Calculated properties

1. rutile GeO2 in P42/mnm, +1.5% shear strain between [001] and [110]: SevenNet-l3i5+D3(BJ) (machine-learned potential) (remark: without LO-TO splitting) highest-frequency Γ mode without LO–TO splitting 813 cm⁻¹ [measured: unstrained GeO2 (rutile, P42/mnm): highest zone-centre phonon 870 cm⁻¹ (single crystal, B2g, Raman)]